{"compound": "Cs5InPb8", "space_group": "R-3m", "system": "temperature: 300", "method": "Boltzmann equation in r²SCAN+rVV10", "mean lattice thermal conductivity in r2SCAN with dispersion forces at 300 K [W/(m K)]": 0.21, "lattice thermal conductivity in its worst direction at 300 K by the Boltzmann equation in r2SCAN [W/(m K)]": 0.19, "ratio of the best direction's lattice thermal conductivity to the worst's at 300 K by the Boltzmann equation in r2SCAN": 1.20, "mean width of the phonons, as a share of their frequency, at 300 K by the Boltzmann equation in r2SCAN [%]": 5.45, "share of the lattice thermal conductivity that is tunnelling between modes at 300 K by the Boltzmann equation in r2SCAN [%]": 22.38}
{"compound": "tungsten dioxide (WO2)", "space_group": "P63/mmc", "system": "temperature: 300", "method": "Boltzmann equation in r²SCAN+D4", "mean lattice thermal conductivity in r2SCAN with dispersion forces at 300 K [W/(m K)]": 176.3, "lattice thermal conductivity in its worst direction at 300 K by the Boltzmann equation in r2SCAN [W/(m K)]": 2.68, "ratio of the best direction's lattice thermal conductivity to the worst's at 300 K by the Boltzmann equation in r2SCAN": 98.11, "mean width of the phonons, as a share of their frequency, at 300 K by the Boltzmann equation in r2SCAN [%]": 0.35, "share of the lattice thermal conductivity that is tunnelling between modes at 300 K by the Boltzmann equation in r2SCAN [%]": 0.01}
{"compound": "ordered Cs0.5Rb0.5Pb", "space_group": "I41/acd", "system": "temperature: 300", "method": "Boltzmann equation in r²SCAN+rVV10", "mean lattice thermal conductivity in r2SCAN with dispersion forces at 300 K [W/(m K)]": 0.21, "lattice thermal conductivity in its worst direction at 300 K by the Boltzmann equation in r2SCAN [W/(m K)]": 0.20, "ratio of the best direction's lattice thermal conductivity to the worst's at 300 K by the Boltzmann equation in r2SCAN": 1.17, "mean width of the phonons, as a share of their frequency, at 300 K by the Boltzmann equation in r2SCAN [%]": 6.20, "share of the lattice thermal conductivity that is tunnelling between modes at 300 K by the Boltzmann equation in r2SCAN [%]": 33.66}
{"compound": "InGa2P3", "space_group": "Imm2", "system": "temperature: 300", "method": "Boltzmann equation in r²SCAN+rVV10", "mean lattice thermal conductivity in r2SCAN with dispersion forces at 300 K [W/(m K)]": 49.4, "lattice thermal conductivity in its worst direction at 300 K by the Boltzmann equation in r2SCAN [W/(m K)]": 45.75, "ratio of the best direction's lattice thermal conductivity to the worst's at 300 K by the Boltzmann equation in r2SCAN": 1.21, "mean width of the phonons, as a share of their frequency, at 300 K by the Boltzmann equation in r2SCAN [%]": 0.32, "share of the lattice thermal conductivity that is tunnelling between modes at 300 K by the Boltzmann equation in r2SCAN [%]": 0.14}
{"compound": "MoBSe3", "space_group": "P-3m1", "system": "temperature: 300", "method": "Boltzmann equation in r²SCAN+rVV10", "mean lattice thermal conductivity in r2SCAN with dispersion forces at 300 K [W/(m K)]": 44.5, "lattice thermal conductivity in its worst direction at 300 K by the Boltzmann equation in r2SCAN [W/(m K)]": 1.11, "ratio of the best direction's lattice thermal conductivity to the worst's at 300 K by the Boltzmann equation in r2SCAN": 59.44, "mean width of the phonons, as a share of their frequency, at 300 K by the Boltzmann equation in r2SCAN [%]": 0.26, "share of the lattice thermal conductivity that is tunnelling between modes at 300 K by the Boltzmann equation in r2SCAN [%]": 0.14}
{"compound": "ordered In0.5Ga0.5S", "space_group": "R3m", "system": "temperature: 300", "method": "Boltzmann equation in r²SCAN+rVV10", "mean lattice thermal conductivity in r2SCAN with dispersion forces at 300 K [W/(m K)]": 15.1, "lattice thermal conductivity in its worst direction at 300 K by the Boltzmann equation in r2SCAN [W/(m K)]": 1.80, "ratio of the best direction's lattice thermal conductivity to the worst's at 300 K by the Boltzmann equation in r2SCAN": 12.05, "mean width of the phonons, as a share of their frequency, at 300 K by the Boltzmann equation in r2SCAN [%]": 0.61, "share of the lattice thermal conductivity that is tunnelling between modes at 300 K by the Boltzmann equation in r2SCAN [%]": 0.25}
{"compound": "In2AsP", "space_group": "I-42d", "system": "temperature: 300", "method": "Boltzmann equation in r²SCAN+rVV10", "mean lattice thermal conductivity in r2SCAN with dispersion forces at 300 K [W/(m K)]": 35.1, "lattice thermal conductivity in its worst direction at 300 K by the Boltzmann equation in r2SCAN [W/(m K)]": 34.38, "ratio of the best direction's lattice thermal conductivity to the worst's at 300 K by the Boltzmann equation in r2SCAN": 1.03, "mean width of the phonons, as a share of their frequency, at 300 K by the Boltzmann equation in r2SCAN [%]": 0.80, "share of the lattice thermal conductivity that is tunnelling between modes at 300 K by the Boltzmann equation in r2SCAN [%]": 1.00}
{"compound": "BaGa2Te4", "space_group": "P4/nbm", "system": "temperature: 300", "method": "Boltzmann equation in r²SCAN+rVV10", "mean lattice thermal conductivity in r2SCAN with dispersion forces at 300 K [W/(m K)]": 1.91, "lattice thermal conductivity in its worst direction at 300 K by the Boltzmann equation in r2SCAN [W/(m K)]": 1.46, "ratio of the best direction's lattice thermal conductivity to the worst's at 300 K by the Boltzmann equation in r2SCAN": 1.94, "mean width of the phonons, as a share of their frequency, at 300 K by the Boltzmann equation in r2SCAN [%]": 1.35, "share of the lattice thermal conductivity that is tunnelling between modes at 300 K by the Boltzmann equation in r2SCAN [%]": 4.48}
{"compound": "Be3SiAs2Te2", "space_group": "P-4m2", "system": "temperature: 300", "method": "Boltzmann equation in r²SCAN+rVV10", "mean lattice thermal conductivity in r2SCAN with dispersion forces at 300 K [W/(m K)]": 67.0, "lattice thermal conductivity in its worst direction at 300 K by the Boltzmann equation in r2SCAN [W/(m K)]": 42.93, "ratio of the best direction's lattice thermal conductivity to the worst's at 300 K by the Boltzmann equation in r2SCAN": 1.84, "mean width of the phonons, as a share of their frequency, at 300 K by the Boltzmann equation in r2SCAN [%]": 0.21, "share of the lattice thermal conductivity that is tunnelling between modes at 300 K by the Boltzmann equation in r2SCAN [%]": 0.07}
{"compound": "Cs3InSb2", "space_group": "Immm", "system": "temperature: 300", "method": "Boltzmann equation in r²SCAN+rVV10", "mean lattice thermal conductivity in r2SCAN with dispersion forces at 300 K [W/(m K)]": 0.31, "lattice thermal conductivity in its worst direction at 300 K by the Boltzmann equation in r2SCAN [W/(m K)]": 0.29, "ratio of the best direction's lattice thermal conductivity to the worst's at 300 K by the Boltzmann equation in r2SCAN": 1.18, "mean width of the phonons, as a share of their frequency, at 300 K by the Boltzmann equation in r2SCAN [%]": 5.70, "share of the lattice thermal conductivity that is tunnelling between modes at 300 K by the Boltzmann equation in r2SCAN [%]": 22.00}
{"compound": "Be2MnTe3", "space_group": "Imm2", "system": "temperature: 300", "method": "Boltzmann equation in r²SCAN+rVV10", "remark": "without scattering by spins", "mean lattice thermal conductivity in r2SCAN with dispersion forces at 300 K [W/(m K)]": 15.4, "lattice thermal conductivity in its worst direction at 300 K by the Boltzmann equation in r2SCAN [W/(m K)]": 13.50, "ratio of the best direction's lattice thermal conductivity to the worst's at 300 K by the Boltzmann equation in r2SCAN": 1.32}
{"compound": "Al2GeTe", "space_group": "I-42d", "system": "temperature: 300", "method": "Boltzmann equation in r²SCAN+rVV10", "mean lattice thermal conductivity in r2SCAN with dispersion forces at 300 K [W/(m K)]": 22.8, "lattice thermal conductivity in its worst direction at 300 K by the Boltzmann equation in r2SCAN [W/(m K)]": 21.48, "ratio of the best direction's lattice thermal conductivity to the worst's at 300 K by the Boltzmann equation in r2SCAN": 1.09, "mean width of the phonons, as a share of their frequency, at 300 K by the Boltzmann equation in r2SCAN [%]": 0.73, "share of the lattice thermal conductivity that is tunnelling between modes at 300 K by the Boltzmann equation in r2SCAN [%]": 0.65}
{"compound": "CuBe2BS4", "space_group": "I-42m", "system": "temperature: 300", "method": "Boltzmann equation in r²SCAN+rVV10", "mean lattice thermal conductivity in r2SCAN with dispersion forces at 300 K [W/(m K)]": 23.6, "lattice thermal conductivity in its worst direction at 300 K by the Boltzmann equation in r2SCAN [W/(m K)]": 23.05, "ratio of the best direction's lattice thermal conductivity to the worst's at 300 K by the Boltzmann equation in r2SCAN": 1.07, "mean width of the phonons, as a share of their frequency, at 300 K by the Boltzmann equation in r2SCAN [%]": 0.78, "share of the lattice thermal conductivity that is tunnelling between modes at 300 K by the Boltzmann equation in r2SCAN [%]": 0.76}
{"compound": "ZnAl2SnAs4", "space_group": "I-4", "system": "temperature: 300", "method": "Boltzmann equation in r²SCAN+rVV10", "mean lattice thermal conductivity in r2SCAN with dispersion forces at 300 K [W/(m K)]": 22.0, "lattice thermal conductivity in its worst direction at 300 K by the Boltzmann equation in r2SCAN [W/(m K)]": 20.12, "ratio of the best direction's lattice thermal conductivity to the worst's at 300 K by the Boltzmann equation in r2SCAN": 1.14, "mean width of the phonons, as a share of their frequency, at 300 K by the Boltzmann equation in r2SCAN [%]": 0.44, "share of the lattice thermal conductivity that is tunnelling between modes at 300 K by the Boltzmann equation in r2SCAN [%]": 0.31}
{"compound": "hafnium dichloride (HfCl2)", "space_group": "P63/mmc", "system": "temperature: 300", "method": "Boltzmann equation in r²SCAN+rVV10", "mean lattice thermal conductivity in r2SCAN with dispersion forces at 300 K [W/(m K)]": 45.0, "lattice thermal conductivity in its worst direction at 300 K by the Boltzmann equation in r2SCAN [W/(m K)]": 1.17, "ratio of the best direction's lattice thermal conductivity to the worst's at 300 K by the Boltzmann equation in r2SCAN": 57.09, "mean width of the phonons, as a share of their frequency, at 300 K by the Boltzmann equation in r2SCAN [%]": 0.30, "share of the lattice thermal conductivity that is tunnelling between modes at 300 K by the Boltzmann equation in r2SCAN [%]": 0.00}
{"compound": "sulvanite Cu3VS4", "space_group": "P-43m", "system": "temperature: 300", "method": "Boltzmann equation in r²SCAN+rVV10", "mean lattice thermal conductivity in r2SCAN with dispersion forces at 300 K [W/(m K)]": 10.8, "lattice thermal conductivity in its worst direction at 300 K by the Boltzmann equation in r2SCAN [W/(m K)]": 10.84, "ratio of the best direction's lattice thermal conductivity to the worst's at 300 K by the Boltzmann equation in r2SCAN": 1.00, "mean width of the phonons, as a share of their frequency, at 300 K by the Boltzmann equation in r2SCAN [%]": 1.40, "share of the lattice thermal conductivity that is tunnelling between modes at 300 K by the Boltzmann equation in r2SCAN [%]": 1.00}
{"compound": "Be3SiSb2Te2", "space_group": "P-4m2", "system": "temperature: 300", "method": "Boltzmann equation in r²SCAN+rVV10", "mean lattice thermal conductivity in r2SCAN with dispersion forces at 300 K [W/(m K)]": 58.0, "lattice thermal conductivity in its worst direction at 300 K by the Boltzmann equation in r2SCAN [W/(m K)]": 44.39, "ratio of the best direction's lattice thermal conductivity to the worst's at 300 K by the Boltzmann equation in r2SCAN": 1.46, "mean width of the phonons, as a share of their frequency, at 300 K by the Boltzmann equation in r2SCAN [%]": 0.22, "share of the lattice thermal conductivity that is tunnelling between modes at 300 K by the Boltzmann equation in r2SCAN [%]": 0.06}
{"compound": "K2HgTiO4", "space_group": "Pnma", "system": "temperature: 300", "method": "Boltzmann equation in r²SCAN+rVV10", "mean lattice thermal conductivity in r2SCAN with dispersion forces at 300 K [W/(m K)]": 1.56, "lattice thermal conductivity in its worst direction at 300 K by the Boltzmann equation in r2SCAN [W/(m K)]": 0.75, "ratio of the best direction's lattice thermal conductivity to the worst's at 300 K by the Boltzmann equation in r2SCAN": 3.15, "mean width of the phonons, as a share of their frequency, at 300 K by the Boltzmann equation in r2SCAN [%]": 4.42, "share of the lattice thermal conductivity that is tunnelling between modes at 300 K by the Boltzmann equation in r2SCAN [%]": 27.33}
{"compound": "ZnCo2S3", "space_group": "I-4m2", "system": "temperature: 300", "method": "Boltzmann equation in r²SCAN+rVV10", "remark": "without scattering by spins", "mean lattice thermal conductivity in r2SCAN with dispersion forces at 300 K [W/(m K)]": 37.4, "lattice thermal conductivity in its worst direction at 300 K by the Boltzmann equation in r2SCAN [W/(m K)]": 29.41, "ratio of the best direction's lattice thermal conductivity to the worst's at 300 K by the Boltzmann equation in r2SCAN": 1.41}
{"compound": "ordered MgSe0.5S0.5", "space_group": "R-3m", "system": "temperature: 300", "method": "Boltzmann equation in r²SCAN+rVV10", "mean lattice thermal conductivity in r2SCAN with dispersion forces at 300 K [W/(m K)]": 6, "lattice thermal conductivity in its worst direction at 300 K by the Boltzmann equation in r2SCAN [W/(m K)]": 5.95, "ratio of the best direction's lattice thermal conductivity to the worst's at 300 K by the Boltzmann equation in r2SCAN": 1.01, "mean width of the phonons, as a share of their frequency, at 300 K by the Boltzmann equation in r2SCAN [%]": 1.98, "share of the lattice thermal conductivity that is tunnelling between modes at 300 K by the Boltzmann equation in r2SCAN [%]": 3.32}
{"compound": "ordered In0.75Al0.25As", "space_group": "P-43m", "system": "temperature: 300", "method": "Boltzmann equation in r²SCAN+rVV10", "mean lattice thermal conductivity in r2SCAN with dispersion forces at 300 K [W/(m K)]": 16.8, "lattice thermal conductivity in its worst direction at 300 K by the Boltzmann equation in r2SCAN [W/(m K)]": 16.81, "ratio of the best direction's lattice thermal conductivity to the worst's at 300 K by the Boltzmann equation in r2SCAN": 1.00, "mean width of the phonons, as a share of their frequency, at 300 K by the Boltzmann equation in r2SCAN [%]": 0.60, "share of the lattice thermal conductivity that is tunnelling between modes at 300 K by the Boltzmann equation in r2SCAN [%]": 1.00}
{"compound": "InGaSe3", "space_group": "P61", "system": "temperature: 300", "method": "Boltzmann equation in r²SCAN+rVV10", "mean lattice thermal conductivity in r2SCAN with dispersion forces at 300 K [W/(m K)]": 1.8, "lattice thermal conductivity in its worst direction at 300 K by the Boltzmann equation in r2SCAN [W/(m K)]": 1.72, "ratio of the best direction's lattice thermal conductivity to the worst's at 300 K by the Boltzmann equation in r2SCAN": 1.14, "mean width of the phonons, as a share of their frequency, at 300 K by the Boltzmann equation in r2SCAN [%]": 2.00, "share of the lattice thermal conductivity that is tunnelling between modes at 300 K by the Boltzmann equation in r2SCAN [%]": 9.00}
{"compound": "ordered Hg0.5Cd0.5Te", "space_group": "I-42d", "system": "temperature: 300", "method": "Boltzmann equation in r²SCAN+rVV10", "mean lattice thermal conductivity in r2SCAN with dispersion forces at 300 K [W/(m K)]": 0.64, "lattice thermal conductivity in its worst direction at 300 K by the Boltzmann equation in r2SCAN [W/(m K)]": 0.63, "ratio of the best direction's lattice thermal conductivity to the worst's at 300 K by the Boltzmann equation in r2SCAN": 1.01, "mean width of the phonons, as a share of their frequency, at 300 K by the Boltzmann equation in r2SCAN [%]": 5.80, "share of the lattice thermal conductivity that is tunnelling between modes at 300 K by the Boltzmann equation in r2SCAN [%]": 15.00}
{"compound": "Fe3RuS8", "space_group": "P2/m", "system": "temperature: 300", "method": "Boltzmann equation in r²SCAN+rVV10", "mean lattice thermal conductivity in r2SCAN with dispersion forces at 300 K [W/(m K)]": 37.0, "lattice thermal conductivity in its worst direction at 300 K by the Boltzmann equation in r2SCAN [W/(m K)]": 34.04, "ratio of the best direction's lattice thermal conductivity to the worst's at 300 K by the Boltzmann equation in r2SCAN": 1.19, "mean width of the phonons, as a share of their frequency, at 300 K by the Boltzmann equation in r2SCAN [%]": 0.20, "share of the lattice thermal conductivity that is tunnelling between modes at 300 K by the Boltzmann equation in r2SCAN [%]": 0.00}
{"compound": "CdGa2SnP4", "space_group": "I-42m", "system": "temperature: 300", "method": "Boltzmann equation in r²SCAN+rVV10", "mean lattice thermal conductivity in r2SCAN with dispersion forces at 300 K [W/(m K)]": 26.8, "lattice thermal conductivity in its worst direction at 300 K by the Boltzmann equation in r2SCAN [W/(m K)]": 24.59, "ratio of the best direction's lattice thermal conductivity to the worst's at 300 K by the Boltzmann equation in r2SCAN": 1.14, "mean width of the phonons, as a share of their frequency, at 300 K by the Boltzmann equation in r2SCAN [%]": 0.32, "share of the lattice thermal conductivity that is tunnelling between modes at 300 K by the Boltzmann equation in r2SCAN [%]": 0.26}
{"compound": "CdIn2SnP4", "space_group": "I-4", "system": "temperature: 300", "method": "Boltzmann equation in r²SCAN+rVV10", "mean lattice thermal conductivity in r2SCAN with dispersion forces at 300 K [W/(m K)]": 25.2, "lattice thermal conductivity in its worst direction at 300 K by the Boltzmann equation in r2SCAN [W/(m K)]": 24.21, "ratio of the best direction's lattice thermal conductivity to the worst's at 300 K by the Boltzmann equation in r2SCAN": 1.06, "mean width of the phonons, as a share of their frequency, at 300 K by the Boltzmann equation in r2SCAN [%]": 0.33, "share of the lattice thermal conductivity that is tunnelling between modes at 300 K by the Boltzmann equation in r2SCAN [%]": 0.37}
{"compound": "Sc25Pt4Au21Sn21Sb4", "space_group": "R3m", "system": "temperature: 300", "method": "Boltzmann equation in r²SCAN+rVV10", "mean lattice thermal conductivity in r2SCAN with dispersion forces at 300 K [W/(m K)]": 8.4, "lattice thermal conductivity in its worst direction at 300 K by the Boltzmann equation in r2SCAN [W/(m K)]": 8.04, "ratio of the best direction's lattice thermal conductivity to the worst's at 300 K by the Boltzmann equation in r2SCAN": 1.14, "mean width of the phonons, as a share of their frequency, at 300 K by the Boltzmann equation in r2SCAN [%]": 0.63}
{"compound": "Cd4AsPI2", "space_group": "Pc", "system": "temperature: 300", "method": "Boltzmann equation in r²SCAN+rVV10", "mean lattice thermal conductivity in r2SCAN with dispersion forces at 300 K [W/(m K)]": 0.47, "lattice thermal conductivity in its worst direction at 300 K by the Boltzmann equation in r2SCAN [W/(m K)]": 0.42, "ratio of the best direction's lattice thermal conductivity to the worst's at 300 K by the Boltzmann equation in r2SCAN": 1.23, "mean width of the phonons, as a share of their frequency, at 300 K by the Boltzmann equation in r2SCAN [%]": 6.80, "share of the lattice thermal conductivity that is tunnelling between modes at 300 K by the Boltzmann equation in r2SCAN [%]": 29.00}
{"compound": "CuBe2GaTe4", "space_group": "I-4", "system": "temperature: 300", "method": "Boltzmann equation in r²SCAN+rVV10", "mean lattice thermal conductivity in r2SCAN with dispersion forces at 300 K [W/(m K)]": 19.0, "lattice thermal conductivity in its worst direction at 300 K by the Boltzmann equation in r2SCAN [W/(m K)]": 17.83, "ratio of the best direction's lattice thermal conductivity to the worst's at 300 K by the Boltzmann equation in r2SCAN": 1.10, "mean width of the phonons, as a share of their frequency, at 300 K by the Boltzmann equation in r2SCAN [%]": 0.67, "share of the lattice thermal conductivity that is tunnelling between modes at 300 K by the Boltzmann equation in r2SCAN [%]": 0.27}
{"compound": "Be5PoTe4", "space_group": "I-4m2", "system": "temperature: 300", "method": "Boltzmann equation in r²SCAN+rVV10", "mean lattice thermal conductivity in r2SCAN with dispersion forces at 300 K [W/(m K)]": 39.8, "lattice thermal conductivity in its worst direction at 300 K by the Boltzmann equation in r2SCAN [W/(m K)]": 22.40, "ratio of the best direction's lattice thermal conductivity to the worst's at 300 K by the Boltzmann equation in r2SCAN": 2.16, "mean width of the phonons, as a share of their frequency, at 300 K by the Boltzmann equation in r2SCAN [%]": 0.26, "share of the lattice thermal conductivity that is tunnelling between modes at 300 K by the Boltzmann equation in r2SCAN [%]": 0.35}
{"compound": "NaGaTe2", "space_group": "I4/mcm", "system": "temperature: 300", "method": "Boltzmann equation in r²SCAN+rVV10", "mean lattice thermal conductivity in r2SCAN with dispersion forces at 300 K [W/(m K)]": 1.07, "lattice thermal conductivity in its worst direction at 300 K by the Boltzmann equation in r2SCAN [W/(m K)]": 0.56, "ratio of the best direction's lattice thermal conductivity to the worst's at 300 K by the Boltzmann equation in r2SCAN": 3.74, "mean width of the phonons, as a share of their frequency, at 300 K by the Boltzmann equation in r2SCAN [%]": 5.57, "share of the lattice thermal conductivity that is tunnelling between modes at 300 K by the Boltzmann equation in r2SCAN [%]": 10.38}
{"compound": "Mo2AsTe4", "space_group": "P-3m1", "system": "temperature: 300", "method": "Boltzmann equation in r²SCAN+rVV10", "mean lattice thermal conductivity in r2SCAN with dispersion forces at 300 K [W/(m K)]": 19.2, "lattice thermal conductivity in its worst direction at 300 K by the Boltzmann equation in r2SCAN [W/(m K)]": 1.00, "ratio of the best direction's lattice thermal conductivity to the worst's at 300 K by the Boltzmann equation in r2SCAN": 28.19, "mean width of the phonons, as a share of their frequency, at 300 K by the Boltzmann equation in r2SCAN [%]": 0.39, "share of the lattice thermal conductivity that is tunnelling between modes at 300 K by the Boltzmann equation in r2SCAN [%]": 0.34}